Computed values

Formula  Space group  Case  Functional  Remark  Result
the reaction CCHN* → CHC* + N* on Al/Ni-terminated NiAl(110)  -  -  rev-vdW-DF2  -  C-N distance in the transition state (breaking bond) 1.97 Å; magnitude of the transition state's imaginary frequency (rigid slab) 435 cm-1; net Bader charge on the adsorbate in the transition state -2.72 e; zero-point correction to the forward barrier -0.10 eV
O vacancy near the amorphous ZrO2/amorphous SiO2 interface  -  at a depth of 3.1 Å in amorphous SiO2 from interface 1, 2-fold coordinated by Si  TASK  one site in one model; the same calculation in HSE06 missed its lab check  effective correlation energy U (charge +1) -0.04 eV
parallel bilayer of CdI2-type CaCl2 on InSe midway between AbbA BcA and AbbA CaB stacking  -  stacking notation starts at the bottom, capitals mark anions, common in-plane lattice imposed on the layers  LDA  not checked against measurements  energy relative to AbbA BcA stacking 12.98 meV per unit cell; interlayer spacing between the facing atomic planes 3.058 Å; electrostatic potential step (vacuum above minus below) 103.0 mV
clean (111) facet of Cu  -  methoxo(methyl)bis(methylcyclopentadienyl)hafnium adsorbed, slab cell with a surface area of 1.48 nm²  r²SCAN+rVV10  -  shortest distance from the molecule's H to the surface's Cu 1.98 Å; net Bader charge of the adsorbed molecule 0.03 e
the aqueous cleavage of the Ga-N bond of Ga(OH)2(H2O)-NHGa(OH)2(H2O) (a cluster model of GaN) by HF with H3O⁺  -  3 further explicit waters, etchant at 1 mol/L, its parts already together, a path on which the metal first binds the new group  ωB97M-V/SMD//B3LYP-D4  this method missed its lab check; the change with temperature is unreliable; the metal has fewer neighbors than in many solids, so may react far more easily than its film; the metal may hold too few waters; ωB97M-V's barriers on metals are below measured ones; forms with a further bridge, which can be much lower, were left out  Gibbs energy barrier at 80 °C (largest rise from the reactants or any minimum reached first) 77.3 kJ/mol; log10 of the Eyring rate per bond in s⁻¹ (80 °C, 1 mol/L of preassociated etchant) 1.4
model SiOCH (amorphous SiO2, methylated, Si-CH3: 2.8/nm², OH: 1.4/nm²) after the step MoO2Br2 + O-H* → O-MoO2Br* + HBr  -  H2 adsorbed, slab cell with a surface area of 1.45 nm²  r²SCAN+rVV10  one patch of a glass that a learned potential made; the slab may have a lower form  shortest distance from the molecule's H to the surface's Mo 3.36 Å; net Bader charge of the adsorbed molecule 0.00 e
oxygen adatom on CH2CHCH2-precovered molybdenum (110) (1.8 × 10¹⁴ CH2CHCH2 per cm²)  -  lateral cell area: 1.12 nm²  optB88-vdW//rev-vdW-DF2  the same calculation in rev-vdW-DF2 missed its lab check on clean surfaces  formation energy (against H2O(g) and H2(g)) -2.04 eV; change in adsorption energy from the clean surface (positive if weaker) -0.13 eV
monoclinic InGaZnO4  P2/m, #10  Hg dopant on a Ga site (Hg_Ga), ordered cations, spin moment of 1 μB in the 0 charge state and 0 μB in the -1 charge state  DD-r²SCAN + one-dimensional multiphonon theory with HSE06 coupling  from an extrapolated curve; other routes probably dominate; such values missed their lab check badly, and real capture can be far faster  direct multiphonon capture cross-section at 300 K (hole capture at charge -1) 2.3e-19 cm²
outward diffusion of B at the Ru(0001) surface  -  1.7 B atoms/nm², from its most stable site up to 2.15 Å deep to that on the surface  rev-vdW-DF2  not checked against measurements  overall barrier (without zero-point energy) 1.11 eV; zero-point correction to the barrier 0 eV; rate prefactor (300 °C) 5.9e+12 s⁻¹
interstitial F in the subsurface of Al-terminated θ-CuAl2(001)  -  most favorable subsurface site in the 2.15–5 Å depth range for the most weakly adsorbed atom at a coverage of 9.6 F atoms per nm² (7 per supercell), the rest left on the surface  rev-vdW-DF2  the layer reconstructs the surface, and other reconstructions may be lower  height of F above the clean surface's top atoms -1.47 Å; distance from F to the nearest Al 1.87 Å; distance from F to the nearest other F of the layer 3.75 Å; Bader charge of F -1.04 e
Pca2_1 HfO2 (101) slab in vacuum (8 cation layers)  -  biaxially strained by -3%, positive and negative faces capped with OH⁻ and H⁺ respectively, 1 of each per 34 Å² cell, polar axis [001]  one-shot HSE06 on r²SCAN+rVV10 orbitals and geometries  not checked against measurements  surface energy (mean of both faces, relative to the equally strained crystal and free H2O at 0 K) 1.1 J/m2; energy relative to the bulk monoclinic (P21/c) phase without strain and free H2O at 0 K 462.3 meV per cation; energy of the equally strained crystal that it was cut from relative to the bulk monoclinic (P21/c) phase without strain 159.9 meV per cation
(10-10) surface of fluorinated wurtzite-type ZnO, 11.9 F atoms/nm²  -  ligand transfer F* + AlCl(CH3)2 → CH3* + AlFCl(CH3), which hands CH3 to a top Zn atom (originally bonded to 4 F and 1 O), A = 1.34 nm² per surface cell  rev-vdW-DF2//r²SCAN+rVV10  not checked against measurements; the surface is metastable, as it has a lower form  adsorption energy before reaction (negative if bound) -1.69 eV; reaction energy (from the separated reactants to the separated products) -0.43 eV; reaction energy (from the separated reactants to the adsorbed products, before desorption) -2.01 eV; desorption energy of the gaseous product 1.58 eV; reaction energy (from the separated reactants to the separated products, in the surface's lowest form found) -0.66 eV
H transfer to the surface, AlH2(N(CH3)3)* → AlH(N(CH3)3)* + H*, on Ir(111)  -  -  harmonic transition-state theory on rev-vdW-DF2  this method missed its lab check on barriers  log10 of the forward rate constant in s⁻¹ (200 °C) 12.3; log10 of the forward rate constant in s⁻¹ (300 °C) 12.5; log10 of the forward rate constant in s⁻¹ (400 °C) 12.6
gaseous Zr(OMe)4(OH2)  -  name: aquatetramethoxozirconium  ωB97M-V//ωB97X-D3(BJ)  -  change in the cation's energy on relaxing from the neutral's geometry -1.21 eV
hydrolysis of the Ge–H bond in the germanium cluster model GeH(GeH3)F–H in aqueous solution  -  +3 explicit H2O, pure H2O, associative  LC-ωPBE-D3(BJ)/SMD//B3LYP-D4  this method missed its lab check  Gibbs energy of the reactant complex relative to the separated reactants (25 °C) 21.4 kJ/mol; Gibbs energy of the intermediate relative to the separated reactants (adduct, 25 °C) 16.7 kJ/mol; Gibbs energy of the second transition state relative to the separated reactants (Ge-H breaks and 4 H transfers, 25 °C) 140.1 kJ/mol; Gibbs energy of the product complex relative to the separated reactants (25 °C) 1.7 kJ/mol
the reaction H2O* + Br* → HBr* + OH* on W(110)  -  -  harmonic transition-state theory on optB88-vdW//rev-vdW-DF2  the same calculation in rev-vdW-DF2 missed its lab check on barriers  log10 of the forward rate constant in s⁻¹ (200 °C, per site at unit coverages) 1.0; log10 of the forward rate constant in s⁻¹ (300 °C, per site at unit coverages) 3.1; log10 of the forward rate constant in s⁻¹ (400 °C, per site at unit coverages) 4.5; log10 of the backward rate constant in s⁻¹ (300 °C, per site at unit coverages) 12.0